Task: estimate the HSE06 + one-dimensional multiphonon theory result for interstitial O next to interstitial O in beta-Si3N4 (P63/m) (net spin 0 μB at charge 0 and 1 μB at charge -1, in a metastable form at charge 0) (remark: from an extrapolated curve; near or past the s-wave limit, so it only shows fast capture; such values missed their lab check badly, and real capture can be far faster).
Answer: direct MPE hole capture cross section at 300 K (initial charge -1) 1.8e-14 cm², direct MPE hole capture cross section at 150 K (initial charge -1) 3e-14 cm², direct MPE hole capture cross section at 450 K (initial charge -1) 1.4e-14 cm², hole capture coefficient C$_{p}$ at 300 K by direct multiphonon capture, initial charge state -1 2e-07 cm³/s and thermal activation energy of σ$_{p}$ near 300 K, hole capture by the defect in charge state -1 -0.02 eV